Task: estimate the MACE-MPA-0 (machine-learned potential) result for W_Zr in A15 Zr3Sn (substituted fraction x = 1/24).
Answer: substitution energy 0.97 eV

Q: What does DFT (LDA) give for Al_Zn (site 2 of 5) in trigonal MgZn5O6 in P3m1 (substituted fraction x = 1/15) (remark: doubtful: it includes the strain energy of another functional's geometry)?
A: The substitution energy is -2.71 eV.

Task: estimate the SCAN result for Ge_Bi in a sheet of SnBiSbSe4 (substituted fraction x = 1/4) (remark: doubtful: it includes the strain energy of another functional's geometry).
Answer: substitution energy 0.65 eV

Task: estimate the PBE+D3(BJ) result for C_N (site 6 of 8) in monoclinic GeSi5N8 in Pm (substituted fraction x = 1/24) (remark: doubtful: it includes the strain energy of another functional's geometry).
Answer: substitution energy 3.44 eV

Q: What does DFT-PBEsol give for O_N (next to 6 Ti) in cubic Ti3InN4 in Pm-3m (substituted fraction x = 1/16) (remark: doubtful)?
A: The substitution energy is -2.08 eV.

Q: What does PBE+D3(BJ) give for Bi_Sn in trigonal HfSnS2Te2 in P3m1 (-0.5% (0001) epitaxial strain, dopant fraction 1/4)?
A: The substitution energy is 0.39 eV.

Task: estimate the PET-OMat-S (machine-learned potential) result for Ag_Mg in rhombohedral MgIn2Se4 (magnesium indium selenide) in R-3m (substituted fraction x = 1/4) (remark: doubtful: it includes the strain energy of another functional's geometry).
Answer: substitution energy 2.77 eV

Q: What does DFT-PBEsol give for Pd substituting for Cu in CuGaTe2 in R3m (1 in 7)?
A: The substitution energy is -0.05 eV.

Q: What does DFT (r2SCAN) give for Si_Al (site 3 of 5) in rhombohedral Al5P2As3 in R3m (substituted fraction x = 1/15)?
A: The substitution energy is 2.17 eV.

Q: What does SevenNet-l3i5 (machine-learned potential) give for a vanadium substitutional on Ta in orthorhombic Ta2NbGe6 in C222 (substituted fraction x = 1/8)?
A: The substitution energy is 0.47 eV.

Q: What does DFT-PBE give for Se_Te in B1 lead telluride (substituted fraction x = 1/16)?
A: The substitution energy is -0.17 eV.

Task: estimate the DFT-PBE result for Si substituting for P in zinc-blende GaP in F-43m (1 in 16) (remark: doubtful: it includes the strain energy of another functional's geometry).
Answer: substitution energy 1.76 eV